We ran one-shot HSE06 on r2SCAN+rVV10 orbitals and geometries on an unsupported (-111) nanosheet comprising 6 cationic layers of m-HfO2 (P21/c) (bare) (remark: not checked against measurements; the k-mesh can miss a band edge) and found that its electron affinity (from the bulk band edge, mean of both faces) is 2.27 eV.

We ran r2SCAN+rVV10 on a t-Hf0.5Zr0.5O2 (112) slab in vacuum (P42/nmc, 8 cation layers) (indexed on a 3.6 × 3.6 × 5.2 Å cell, Hf and Zr in alternate planes, with 1 × (O added as a peroxide) on each face per 37 Å² cell) (remark: not checked against measurements; the k-mesh can miss a band edge) and found that its electron affinity (from the bulk band edge, mean of both faces) is 2.78 eV.

We ran one-shot HSE06 on r2SCAN+rVV10 orbitals and geometries on a free-standing (101) film of 7 cation layers cut from monoclinic (P21/c) ZrO2 (bare) (remark: not checked against measurements; the k-mesh can miss a band edge) and found that its electron affinity (from the bulk band edge, mean of both faces) is 1.65 eV.